Computed values

one Zr atom on free-standing monolayer 1H-MoS2 with a vacancy of one Mo and three of its S neighbours (cut from the upper face), where it lands from above, in a periodic sheet of 77 atoms; r2SCAN+rVV10; energy of the highest occupied state referenced to the atom-side vacuum level: -5.93 eV; E_LUMO − E_vac (atom side): -5.64 eV
Al1 Ru1 in Pm-3m, #221, freestanding 1.04-nm-thick (100)-oriented thin film, 7 atomic layers, both faces Al-terminated, with 5.6 O atoms/nm² adsorbed in an ordered layer on the top face; DFT (r2SCAN); density of states at the Fermi energy per conductor atom: 0.457 states/(eV atom)
bilayer of H-WSTe (Te-W-S from the bottom) on MoSe2 sliding from AbA BcB to AbA CaC stacking, sites lettered from the bottom, anions in capitals, strained to a common lattice; r2SCAN+rVV10 (remark: not checked against measurements); interlayer binding energy for AbA CaC stacking: 22.07 meV Å⁻²; barrier to interlayer sliding (initial stacking AbA CaC): 18.09 meV per unit cell; sliding barrier per area (initial stacking AbA CaC): 1.888 meV Å⁻²; sliding barrier (out of AbA BcB stacking): 10.03 meV per unit cell; interlayer τ_max (sliding from AbA CaC): 462 MPa
In2O3 (amorphous), In atom (bonded to 5 O; 3.33 Å from the defect) at interstitial H (charge -1; as H on metal; nearest metals In at 1.8 Å, In at 1.9 Å, In at 3.2 Å, In at 3.3 Å and In at 3.4 Å); HSE06 on r2SCAN geometries (remark: such values missed their lab check, which had only other elements; a learned potential made the glass; usually not the lowest form at this charge; includes a lasting rearrangement of the glass; the sign means little, as η is near 1); indium-115 quadrupolar coupling C_Q: 96 MHz
clean AlAs(110), gain peak (mostly the antisymmetric C-H stretch of CH3 bonded to C; the 3rd highest in wavenumber of 3 such) in the infrared difference spectrum (after less before, reacting groups only, field normal to the surface, 20 cm-1 line width) of the step AsH2C(CH3)3(g) → AsHC(CH3)3* + H* (at two bonded surface atoms (bare Al and bare As)), 1.4 nm² cell; r2SCAN+rVV10 (remark: not checked against measurements; the product may have lower forms); increase in I_IR per cell, reported as one line of the same peak amplitude: 27 km/mol
β-Si3N4(0001) surface with 6.0 NH2 and 6.0 NH groups per nm², Al atom (in C2H7AlN; bonded to N and C, and to 3 N of the surface) of the adsorbed product of the step N-AlEt2* + NH3 → N-AlEt(NH2)* + C2H6 (earlier: AlEt3 monomer binds at N-H and loses Et as C2H6), coverage 0.67 per nm²; HSE06 ΔSCF on r2SCAN+rVV10 geometries (remark: its lab check passed, but had no case like this; its calibration, in a metal, may not carry over; the product may have lower forms); E_B(Al 2p3/2) (adsorbate-free surface E_vac = 0, calibrated to one experimental line): 76.90 eV
4H-SiC:Sb (P63mc, 0.781% of Si sites, [Sb] = 3.8×10²⁰ cm⁻³), periodic array of neutral dopants, site beside 4 C (hexagonal), at the undoped r2SCAN lattice, site symmetry 3m, no spin-orbit coupling; LAK on r2SCAN geometries (remark: the same calculation in HSE06 missed its lab check; another form is close in energy, and other methods may prefer it); Fermi level with the valence band maximum set to zero: 3.179 eV; electron conductivity effective mass: 0.416 mₑ; bare free-carrier plasmon energy: 1.12 eV
isolated neutral Sn–W diatomic system, lowest electronic state found, the interaction energy over the bare nuclei's repulsion; scalar-relativistic r2SCAN (remark: not checked against measurements; lacks spin-orbit coupling, which matters here); V(r)/[Z₁Z₂e²/(4πε₀r)] at a separation of 1.1 Å: 0.00378; V(r)/[Z₁Z₂e²/(4πε₀r)] at a separation of 1.2 Å: 0.00271; V(r)/[Z₁Z₂e²/(4πε₀r)] at a separation of 1.3 Å: 0.00194; V(r)/[Z₁Z₂e²/(4πε₀r)] at a separation of 1.4 Å: 0.00138; V(r)/[Z₁Z₂e²/(4πε₀r)] at a separation of 1.5 Å: 0.000966; V(r)/[Z₁Z₂e²/(4πε₀r)] at a separation of 1.6 Å: 0.000665
Hf1 O4 Zr1 in Pc, #7, H at an interstitial site (H_i), polar orthorhombic phase, Hf and Zr in alternate (001) planes, charge +1, C1 symmetry, local vibrational mode: the 2nd highest of 3, a bend or wag of H across its bond to O; DFT (r2SCAN); harmonic vibrational frequency: 967 cm-1; harmonic frequency ω with an O atom 0.97 Å away from the defect's H labeled as ¹⁸O instead of ¹⁶O: 965 cm-1
O1 Zn1, vacancy–Mg defect pair (Vac_Zn–Mg_Zn), charge 0, spin 1, about C1 symmetry, nucleus: Zn with 4 O at 1.94 to 2.01 Å, 2.01 Å from the atom with the most spin; PBEsol on HSE06 geometries (remark: the isotropic part lacks core polarization); a_iso(⁶⁷Zn): -7.27 MHz; axial component (A∥ − A_iso)/2 of the ⁶⁷Zn hyperfine tensor: -1.00 MHz
Ba3 Bi4 Li4 in Immm, #71, r2SCAN structure, axes a < b < c; PBEsol + Boltzmann transport with a constant mean free path (remark: not checked against measurements; without dispersion, so weakly bound layers or chains may lie too far apart); transverse orbital magnetoresistance Δρ/ρ at Bλ = 100 T nm (averaged over three axes): 4.3 %; transverse orbital magnetoresistance Δρ/ρ at Bλ = 1000 T nm (averaged over three axes): 130 %; orbital LMR at B × MFP = 100 T nm (mean of three axes): 1.1 %; orbital LMR at B × MFP = 1000 T nm (mean of three axes): 9.8 %
NH2/H-terminated Si(100)-(2×1) (one of each per dimer, all NH2 on one side of the row), etch step (*Si)2(*SiH)Si(NH2) + HF(g) → (*Si)2SiF(NH2) + *SiH2 (HF breaking the Si-Si dimer bond), 1.18 nm² cell; r2SCAN+rVV10; change in outward dipole moment per cell from the initial surface to the transition state: -0.10 e Å; Hirshfeld charge on the reacting F atom at the transition state: -0.23 e; Hirshfeld charge on the reacting H atom at the transition state: 0.00 e; Δμ_z per cell (surface with adsorbed products − initial surface, z pointing out of the surface): 0.04 e Å
H2S on the (101) surface of α-cristobalite SiO2 carrying 4.9 Si–H groups per nm², coverage 0.61 per nm², intact; rev-vdW-DF2//r2SCAN+rVV10 (remark: not checked against measurements); E_ads (negative for stable adsorption): -0.19 eV
gaseous HfCl3(OtBu), name: (tert-butoxo)trichlorohafnium; binary-encounter-Bethe (BEB) theory on Hartree-Fock orbitals with an ωB97M-V threshold (remark: not checked against measurements; Hartree-Fock's electronic state may differ from DFT's); maximum total ionisation cross section by electron impact: 24.1 Å²; electron kinetic energy at the ionisation cross-section peak (E_peak): 76 eV
binding of C2H6O7P2²⁻ to [In(H2O)6]³⁺ in water to give [In(C2H6O7P2)(H2O)4]⁺ and 2 H2O, ligand, in any protonation state: 1-hydroxyethane-1,1-diphosphonate; r2SCAN-D4/SMD//B3LYP-D4 with no outer waters (remark: the same calculation in ωB97M-V/SMD missed its lab check; the method's mean absolute error on like measurements is 8.8 log units); binding constant expressed as log10 K at 25 °C: 21.9
(2×2)-O_hcp/Ru(0001) at θ_O = 0.25, C atom (bonded to 3 H and C; 5.5 Å above the adsorbate-free surface's top heavy atom; one of 3 alike) of intact adsorbed Si(OEt)4, coverage 0.99 per nm²; r2SCAN ΔSCF on r2SCAN+rVV10 geometries (remark: not checked against measurements); initial-state part of the C 1s shift (relative to C bonded to 3 H and C in gaseous Si(OEt)4, after adding the adsorbate-free surface's work function): 1.76 eV